Simulation summary

crystal, system, method, remark, electronic energy of the reactant complex relative to the separated reactants [kJ/mol], electronic energy of the transition state relative to the separated reactants (Sn-O breaks) [kJ/mol], electronic energy of the product complex relative to the separated reactants [kJ/mol]
Sn–O bond cleavage in Sn(OH)3-OSn(OH)3 (a cluster model of SnO2) by OH⁻ in aqueous solution, "2 additional explicit water molecules, 1 M etchant, hydrolysis", ωB97M-V/SMD//B3LYP-D4, "this method missed its lab check; includes the metal's uptake of water; the metal may hold too few waters; forms with a further bridge, which can be much lower, were left out", -220.1, -177.9, -183.9